Computed values

Mo(110)-(2×1)-O surface, 0.5 ML O in threefold hollows, band of the symmetric Mo-O stretch of O bonded to three Mo (8 modes per cell), 1.1 nm² cell by PBEsol (remark: not checked against measurements) → IR intensity per cell with the field normal to the surface 34 km/mol
hydroxyl-covered (0001) face of alpha-Al₂O₃ with 15.3 bridged OH groups/nm², band of the O-H stretch of OH bonded to two Al (the higher in wavenumber of 2 such; 3 modes per cell) at the reacting site before the step Ru(chd)(CO)3 → Ru(chd)(CO)2* + CO (chd = 1,3-cyclohexadiene), 1.4 nm² cell by rev-vdW-DF2 (remark: not checked against measurements) → IR intensity per cell with the field normal to the surface 30 km/mol
amorphous InGaZnO₄ surface with 6.9 OH groups per nm², band of the O-H stretch of OH bonded to Ga (one mode per cell) at the reacting site before the step O-SnMe3* + H2O → O-SnMe2(OH)* + CH4 (earlier: SnMe4 binds at O-H and loses Me as CH4), 1.2 nm² cell by rev-vdW-DF2 (remark: not checked against measurements; one small patch, and a learned potential made the glass) → IR intensity per cell with the field normal to the surface 4.6 km/mol
β-Si3N4(0001) with 6.0 NH2 and 6.0 NH per nm², band of the bend of NH bonded to two Si (2 modes per cell) at the reacting site before the step N-H* + SiCl4 → N-SiCl3* + HCl, 1.5 nm² cell by rev-vdW-DF2 (remark: not checked against measurements) → IR intensity per cell with the field normal to the surface 18 km/mol
otherwise H-passivated Si(001)-(2×1) surface, band of the umbrella of SiH3 bonded to Si (one mode per cell) at the reacting site after the step SiH3Cl(g) → SiH3* + Cl* (at the two atoms of one dimer (bare Si and bare Si)), 2.4 nm² cell by PBEsol (remark: not checked against measurements; the product may have lower forms; rough, from few k-points) → per-cell infrared absorption intensity summed over x and y in the surface plane 110 km/mol
amorphous SiO₂ surface with 4.1 OH groups per nm², band of the O-H stretch of weakly hydrogen-bonded OH bonded to Si (one mode per cell) at the reacting site after the step O-H* + SiH3(NiPr2) → O-SiH3* + HNiPr2, 1.5 nm² cell by PBEsol (remark: not checked against measurements; one small patch, and a learned potential made the glass; the product may have lower forms; rough, from few k-points) → per-cell infrared absorption intensity summed over x and y in the surface plane 850 km/mol
bare Ru(0001), band of the torsion of CH3 bonded to N (6 modes per cell) at the reacting site after the step Ti(NMe2)4 → Ti(NMe2)3* + NMe2*, 1.0 nm² cell by PBEsol (remark: not checked against measurements; the product may have lower forms) → IR intensity per cell with the field normal to the surface 5.8 km/mol
hydroxylated hexagonal La₂O₃(0001) with 10.0 × 10¹⁴ OH per cm², band of the Mo-O stretch of O bonded to Mo (one mode per cell) at the reacting site after the step O-H* + MoO2Cl2 → O-MoO2Cl* + HCl, 1.2 nm² cell by r2SCAN+rVV10 (remark: not checked against measurements; one of several forms of this termination; the product may have lower forms) → IR intensity per cell with the field normal to the surface 42 km/mol
Ge(100)-(2×1) with coadsorbed OH and H (one pair per dimer, all OH along one edge of the dimer row), band of the rock of CH3 bonded to C (mixed with the rock of CH3 bonded to N; C-C stretch of CH3 bonded to C; the higher in wavenumber of 2 such; 4 modes per cell) at the reacting site after the step O-H* + Hf(NEtMe)4 → O-Hf(NEtMe)3* + HNEtMe, 1.3 nm² cell by rev-vdW-DF2 (remark: not checked against measurements; the product may have lower forms) → IR intensity per cell with the field normal to the surface 11 km/mol
Ir(111) (clean), band of the symmetric Ta-Cl stretch of Cl bonded to Ir and Ta (one mode per cell) at the reacting site after the step TaCl5 → TaCl4* + Cl*, 1.0 nm² cell by rev-vdW-DF2 (remark: not checked against measurements; the product may have lower forms) → IR intensity per cell with the field normal to the surface 0.8 km/mol
bare m-ZrO₂(1̄11), band of the symmetric N-C stretch of CH3 bonded to N (one mode per cell) at the reacting site after the step SiMe3(NMe2) → SiMe3* + NMe2*, 1.3 nm² cell by PBEsol (remark: not checked against measurements; the product may have lower forms; rough, from few k-points) → per-cell infrared absorption intensity summed over x and y in the surface plane 29 km/mol
amorphous HfO₂ surface with 6.7 OH groups per nm², band of the bend of OH bonded to two Hf (the 5th highest in wavenumber of 7 such; 2 modes per cell) at the reacting site after the step O-HfCl3* + H2O → O-HfCl2(OH)* + HCl (earlier: HfCl4 binds at O-H and loses Cl as HCl), 1.2 nm² cell by r2SCAN+rVV10 (remark: not checked against measurements; one small patch, and a learned potential made the glass; the product may have lower forms) → IR intensity per cell with the field normal to the surface 56 km/mol